Cd2HgS2Te (#44) / Stillinger-Weber (force field) (remark: without LO-TO splitting) / ω_max(Γ) 363 cm-1
SrS3 (P-421m) / PET-MAD-S 1.6 (machine-learned potential) (remark: without LO-TO splitting) / ω_max(Γ) 461 cm-1
GaPdRhZn (#99) / SevenNet-l3i5 (machine-learned potential) (remark: without LO-TO splitting) / ω_max(Γ) 200 cm-1
Ba2CoN2 (#12) / DFT-PBEsol (remark: without LO-TO splitting) / ω_max(Γ) 695 cm-1
CdPb2STe2 (#164) / DFT-PBEsol (remark: without LO-TO splitting) / ω_max(Γ) 186 cm-1
LaNiP2V (#119) / PET-OMat-S (machine-learned potential) (remark: without LO-TO splitting) / ω_max(Γ) 402 cm-1
Ir4Ni (#87) / DFT-PBEsol (remark: without LO-TO splitting) / ω_max(Γ) 215 cm-1
Hf2S4Se2V (#12) / rVV10 (remark: without LO-TO splitting) / ω_max(Γ) 309 cm-1